Compound	System	Functional	Remark	Area-normalised count of contacts from film zirconium to electrode molybdenum [per nm²]	Shortest distance from a film zirconium atom to an electrode molybdenum atom [Å]	Average length of interfacial contacts between Zr atoms of the film and Mo atoms of the electrode [Å]
ferroelectric Pca2_1 Hf0.5Zr0.5O2(001) film sandwiched between Mo(110) electrodes under short-circuit conditions	8 cation planes thick, ordered alloy, bcc Mo strained to fit the film, single domain, polarization counted from cubic fluorite, with Sn in place of all the outermost cations at its top interface, polarized away from the top interface, at the interface that the polarization points toward	r2SCAN+rVV10	not checked against measurements; an interface reacted; the film reconstructed here	13.9	2.81	3.21